Experimentally, CdI2 (CdI2 type, P-3m1) has a Debye temperature of 123.7 K (298 K, from elastic constants, Hill average from single-crystal constants, Brillouin scattering).
Task: estimate the r²SCAN+rVV10 result for 6H-CdI2 [P-3m1].
Answer: maximum phonon frequency 150 1/cm, average phonon frequency 80 1/cm, Debye temperature from the mean phonon frequency 153 K, width of the widest forbidden frequency range between phonon bands 0 1/cm, zero-point energy (ZPE) 14.8 meV/atom and isochoric specific heat capacity (298 K) 0.201 kJ/(kg K)

Q: What does r2SCAN give for SrYCuS3 [P21/m, No. 11]?
A: The maximum phonon frequency is 326 1/cm, the frequency of the uppermost LO branch as q → 0 is 324 1/cm, the average phonon frequency is 178 1/cm, the Debye temperature from the mean phonon frequency is 341 K, the width of the widest forbidden frequency range between phonon bands is 0 1/cm and the zero-point energy (ZPE) is 33.1 meV/atom.

Q: What does r²SCAN+U give for TiVO4 [Pmn21, No. 31]?
A: The maximum phonon frequency is 885 1/cm, the frequency of the uppermost LO branch as q → 0 is 873 1/cm, the average phonon frequency is 400 1/cm, the Debye temperature from the mean phonon frequency is 767 K, the width of the widest forbidden frequency range between phonon bands is 0 1/cm and the zero-point energy (ZPE) is 74.4 meV/atom.

Q: What does r2SCAN give for Hf5BN4 [I4/m]?
A: The maximum phonon frequency is 688 1/cm, the average phonon frequency is 329 1/cm, the Debye temperature from the mean phonon frequency is 630 K, the width of the widest forbidden frequency range between phonon bands is 233 1/cm, the zero-point energy (ZPE) is 61.1 meV/atom and the isochoric specific heat capacity (298 K) is 0.204 kJ/(kg K).

Task: estimate the r2SCAN result for K2MgV2O7 [P42/mnm].
Answer: maximum phonon frequency 1002 1/cm, average phonon frequency 366 1/cm, Debye temperature from the mean phonon frequency 702 K, width of the widest forbidden frequency range between phonon bands 212 1/cm, zero-point energy (ZPE) 68.1 meV/atom and isochoric specific heat capacity (298 K) 0.712 kJ/(kg K)

Q: What does r²SCAN+U give for cubic perovskite RbVF3?
A: The maximum phonon frequency is 520 1/cm, the frequency of the uppermost LO branch as q → 0 is 520 1/cm, the average phonon frequency is 227 1/cm, the Debye temperature from the mean phonon frequency is 436 K, the width of the widest forbidden frequency range between phonon bands is 58 1/cm and the zero-point energy (ZPE) is 42.3 meV/atom.

Task: estimate the r2SCAN result for MgGeN2 [I-42d, No. 122].
Answer: maximum phonon frequency 818 1/cm, frequency of the uppermost LO branch as q → 0 818 1/cm, average phonon frequency 445 1/cm, Debye temperature from the mean phonon frequency 854 K, width of the widest forbidden frequency range between phonon bands 43 1/cm and zero-point energy (ZPE) 82.8 meV/atom

Task: estimate the r2SCAN result for RhPO4 [Imma, No. 74].
Answer: maximum phonon frequency 1270 1/cm, frequency of the uppermost LO branch as q → 0 1259 1/cm, average phonon frequency 509 1/cm, Debye temperature from the mean phonon frequency 977 K, width of the widest forbidden frequency range between phonon bands 78 1/cm and zero-point energy (ZPE) 94.7 meV/atom

Q: What does r²SCAN+U give for CoTi2O2(PO4)2 [P21/c]?
A: The maximum phonon frequency is 1217 1/cm, the frequency of the uppermost LO branch as q → 0 is 1213 1/cm, the average phonon frequency is 479 1/cm, the Debye temperature from the mean phonon frequency is 918 K, the width of the widest forbidden frequency range between phonon bands is 156 1/cm and the zero-point energy (ZPE) is 89.0 meV/atom.

Task: estimate the r²SCAN+rVV10 result for NiGa2Se4 [P-3m1, No. 164].
Answer: maximum phonon frequency 316 1/cm, average phonon frequency 163 1/cm, Debye temperature from the mean phonon frequency 314 K, width of the widest forbidden frequency range between phonon bands 33 1/cm, zero-point energy (ZPE) 30.4 meV/atom and isochoric specific heat capacity (298 K) 0.320 kJ/(kg K)

Q: What does r2SCAN give for Co21Ga2B6 [Fm-3m, No. 225]?
A: The maximum phonon frequency is 577 1/cm, the average phonon frequency is 267 1/cm, the Debye temperature from the mean phonon frequency is 512 K, the width of the widest forbidden frequency range between phonon bands is 115 1/cm, the zero-point energy (ZPE) is 49.6 meV/atom and the isochoric specific heat capacity (298 K) is 0.428 kJ/(kg K).

Q: What does r2SCAN give for spinel Zr3N4?
A: The maximum phonon frequency is 785 1/cm, the average phonon frequency is 360 1/cm, the Debye temperature from the mean phonon frequency is 690 K, the width of the widest forbidden frequency range between phonon bands is 74 1/cm, the zero-point energy (ZPE) is 66.9 meV/atom and the isochoric specific heat capacity (298 K) is 0.404 kJ/(kg K).